First-principles data

crystal	system	functional	remark	result
InGaZnO4 (amorphous, quench rate = 270 K/ps)	O atom (bonded to 2 In, 1 Ga and 1 Zn; 2.62 Å from the defect) at an O vacancy holding one H (charge -1; as H on metal; the missing O was bonded to 2 In and 1 Zn; nearest metals In at 1.9 Å, In at 2.0 Å, In at 2.6 Å, Ga at 3.2 Å and Ga at 3.3 Å)	r²SCAN	such values missed their lab check; a learned potential made the glass; metals trap two of the electrons, and in HSE06 such forms are almost never as stable as charge +1; includes a lasting rearrangement of the glass	quadrupole coupling C_Q of ¹⁷O 2.87 MHz; field-gradient asymmetry η 0.87
amorphous In-Zn oxide (In:Zn = 5:1)	O atom (bonded to 3 In and 1 Zn at 2.03 to 2.23 Å), defect-free, quenched sample 2	r2SCAN with semicore states	such values missed their lab check; a learned potential made the glass	quadrupole coupling C_Q of ¹⁷O -1.17 MHz
amorphous oxide with a metal composition of In:Ga:Zn = 2:1:1	O atom (bonded to 1 In and 2 Ga; 3.37 Å from the defect) at an O vacancy (charge 0; the missing O was bonded to 1 In and 2 Ga; nearest metals Ga at 1.6 Å, Ga at 1.6 Å, In at 2.1 Å, Zn at 3.2 Å and In at 3.2 Å)	r²SCAN	such values missed their lab check; a learned potential made the glass; the sign means little, as η is near 1	quadrupole coupling C_Q of ¹⁷O 5.00 MHz; field-gradient asymmetry η 0.96
In-Ga-O in the amorphous phase (In:Ga at. ratio 1:5)	O atom (bonded to 1 In and 3 Ga; 3.89 Å from the defect) at interstitial H (charge +1; as a hydroxyl; nearest metals Ga at 2.4 Å, Ga at 2.6 Å, In at 2.7 Å, Ga at 2.9 Å and Ga at 3.6 Å)	r²SCAN	such values missed their lab check; a learned potential made the glass	quadrupole coupling C_Q of ¹⁷O -2.68 MHz; field-gradient asymmetry η 0.68
amorphous In-Ga-Zn oxide (In:Ga:Zn = 4:1:1)	O atom (bonded to 2 In and 1 Ga; 2.44 Å from the defect) at an O vacancy (charge 0; the missing O was bonded to 3 In and 1 Ga; nearest metals Ga at 1.5 Å, In at 1.8 Å, In at 2.3 Å, In at 2.8 Å and In at 3.8 Å)	HSE06 on r2SCAN geometries	such values missed their lab check; a learned potential made the glass	quadrupole coupling C_Q of ¹⁷O 5.36 MHz
amorphous oxide with a metal composition of In:Ga:Zn = 2:2:1	O atom (bonded to 3 In and 1 Ga at 1.83 to 2.49 Å), undefected host, quenched structure no. 8	HSE06 on r2SCAN geometries	such values missed their lab check; a learned potential made the glass; the sign means little, as η is near 1	quadrupole coupling C_Q of ¹⁷O -2.89 MHz
In-Zn-O in the amorphous phase (In:Zn at. ratio 1:3)	O atom (bonded to 2 In and 2 Zn at 1.95 to 2.27 Å), undefected host, quenched structure no. 1	LAK on r2SCAN geometries	such values missed their lab check; a learned potential made the glass	quadrupole coupling C_Q of ¹⁷O -2.37 MHz
In-Ga-O in the amorphous phase (In:Ga at. ratio 1:1)	O atom (bonded to 2 In and 2 Ga; 2.60 Å from the defect) at interstitial H (charge -1; as H on metal; nearest metals Ga at 1.6 Å, In at 1.8 Å, Ga at 3.3 Å, In at 3.3 Å and In at 3.5 Å)	HSE06 on r2SCAN geometries	such values missed their lab check; a learned potential made the glass; usually not the lowest form at this charge; includes a lasting rearrangement of the glass	quadrupole coupling C_Q of ¹⁷O 2.14 MHz